DFT results

Crystal, Case, Method, Remark, "Infrared intensity (per cell, field normal to the surface) [km/mol]"
OH-terminated α-cristobalite SiO2(101) with 4.9 single Si-OH groups per nm², "band of the Si-O stretch of OH bonded to Ru and Si (one mode per cell) at the reacting site after the step O-Ru(EtCp)* + N2H4 → O-Ru(NHNH2)* + EtCpH (earlier: Ru(EtCp)(dmpd) binds at O-H and loses dmpd as Hdmpd; dmpd = 2,4-dimethylpentadienyl), computational cell 1.6 nm² in area", PBEsol, not checked against measurements; the product may have lower forms, 21